Calculated properties

(-111) facet of monoclinic HfO2 hydroxylated to 2.3 terminal and 2.3 bridging OH sites per nm², band of the antisymmetric W-F stretch of F bonded to W (one mode per cell) at the reacting site after the step O-H* + WF6 → O-WF5* + HF, in-plane cell area of 1.3 nm² by PBEsol (remark: the product may have lower forms) → mean length of the stretching bonds 1.855 Å
(0001)-oriented β-Si3N4 with 6.0 NH2 and 6.0 NH surface species per nm², band of the N-H stretch of NH bonded to Mo and N (mixed with the antisymmetric N-H stretch of hydrogen-bonded NH2 bonded to N; one mode per cell) at the reacting site after the step N-MoF5* + N2H4 → N-MoF4(NHNH2)* + HF (earlier: MoF6 binds at N-H and loses F as HF; one surface proton had also moved), in-plane cell area of 1.5 nm² by r²SCAN+rVV10 (remark: the product may have lower forms) → mean length of the stretching bonds 1.014 Å, Cartesian force constant between the bond's two atoms (along the bond) 41.3 eV/Å², share of the named motion in the band 58 %
otherwise hydrogen-terminated Si(111) surface, band of the Si-P stretch of PH2 bonded to Si (mixed with the motion of the slab's own bonds; one mode per cell) at the reacting site after the step PH3(g) → PH2* + H* (at two neighbouring top atoms (bare Si and bare Si)), in-plane cell area of 1.2 nm² by r²SCAN+rVV10 (remark: the product may have lower forms) → mean length of the stretching bonds 2.273 Å, Cartesian force constant between the bond's two atoms (along the bond) 9.1 eV/Å², share of the named motion in the band 76 %
AlN(10-10) with all Al on-top sites singly occupied by NH2 and all N on-top sites by H, band of the N-C stretch of CH3 bonded to N (mixed with the N-C stretch of CH2 bonded to C and N; skeletal bend at Hf bonded to five N; the highest in wavenumber of 3 such; one mode per cell) at the reacting site after the step N-H* + Hf(NEtMe)4 → N-Hf(NEtMe)3* + HNEtMe, in-plane cell area of 0.9 nm² by r²SCAN+rVV10 (remark: the product may have lower forms) → mean length of the stretching bonds 1.452 Å
alpha-cristobalite SiO2(101) with mixed OSiMe3/OH termination (2.4 and 2.4 groups/nm², respectively), band of the antisymmetric Si-O stretch of O bonded to two Si (the lower in wavenumber of 2 such; 3 modes per cell), in-plane cell area of 1.6 nm² by r²SCAN+rVV10 (remark: one of several forms of this termination) → mean length of the stretching bonds 1.626 Å, Cartesian force constant between the bond's two atoms (along the bond) 25.6 eV/Å²
hydroxylated α-Al2O3(0001), with 15.3 bridging OH per nm², band of the Mo-O stretch of O bonded to Al and Mo (mixed with the bend of OH bonded to Mo; one mode per cell) at the reacting site after the step O-MoF5* + H2O → O-MoF4(OH)* + HF (earlier: MoF6 binds at O-H and loses F as HF), 1.4 nm² cell by r²SCAN+rVV10 (remark: the product may have lower forms) → mean length of the stretching bonds 1.752 Å, Cartesian force constant between the bond's two atoms (along the bond) 33.7 eV/Å², share of the named motion in the band 68 %
Ge(100)-(2×1), with one H on each dimer atom, band of the N-C stretch of CH3 bonded to N (mixed with the C-C stretch of CH3 bonded to C; skeletal bend at Hf bonded to Ge and three N; the lower in wavenumber of 2 such; 3 modes per cell) at the reacting site after the step Ge-H* + Hf(NEtMe)4 → Ge-Hf(NEtMe)3* + HNEtMe, 1.3 nm² cell by r²SCAN+rVV10 (remark: the product may have lower forms) → mean length of the stretching bonds 1.453 Å, Cartesian force constant between the bond's two atoms (along the bond) 19.2 eV/Å², share of the named motion in the band 32 %
clean (0001) surface of ruthenium, band of the antisymmetric B-Cl stretch of Cl bonded to B and Ru (mixed with the Ru-B stretch of B bonded to two Cl and three Ru; one mode per cell) at the reacting site after the step BCl3 → BCl2* + Cl*, in-plane cell area of 1.0 nm² by r²SCAN+rVV10 (remark: the product may have lower forms) → mean length of the stretching bonds 1.884 Å, Cartesian force constant between the bond's two atoms (along the bond) 6.2 eV/Å², share of the named motion in the band 59 %